Calculated properties

HSE06 run on a Si dangling bond (backed by three O) with added O near the interface of SiO2 on the polar faces of 4H-SiC, 4.6 Å into the amorphous SiO2 from interface 1, the Si face, (0001), of 4H-SiC against SiO2 (remark: one site in one model; the site was built around H, so may be tight; a lower structure may be missing; the passivant also bonds to other atoms; not checked against measurements) finished: binding energy E_b referenced to an isolated O atom, positive for a bound state, with the defect charge unchanged at -1 = 7.55 eV, O removal energy referenced to the free atom at E_F = (E_c + E_v)/2 of 4H-SiC (positive if bound) = 5.52 eV, oxygen binding energy referenced to the isolated atom in the n-type limit (Fermi energy at the CBM of 4H-SiC, positive if favorable) = 7.55 eV